Simulation summary

a tungsten adatom on copper (100) (not reacted with the substrate) was studied in RPBE (remark: the same calculation in r2SCAN+rVV10 missed its lab check), where its energy required to remove the adatom from the surface to vacuum as a free atom equals 2.97 eV.
a cyclopentadienyl adlayer on Si-terminated CoSi2(111) (simulation cell of 1.49 nm² in the surface plane) was studied in RPBE//rev-vdW-DF2 (remark: not checked against measurements), where its mean reaction energy per adsorbate for forming the adlayer from CH4(g) and H2(g), at 0.7 nm⁻² equals 6.93 eV, its mean reaction energy per adsorbate for forming the adlayer from CH4(g) and H2(g), at 1.3 nm⁻² equals 7.01 eV, its mean reaction energy per adsorbate for forming the adlayer from CH4(g) and H2(g), at 2.0 nm⁻² equals 7.06 eV, its mean reaction energy per adsorbate for forming the adlayer from CH4(g) and H2(g), at 2.7 nm⁻² equals 7.16 eV, its mean reaction energy per adsorbate for forming the adlayer from CH4(g) and H2(g), at 4.0 nm⁻² equals 7.45 eV and its mean reaction energy per adsorbate for forming the adlayer from CH4(g) and H2(g), at 4.7 nm⁻² equals 7.62 eV.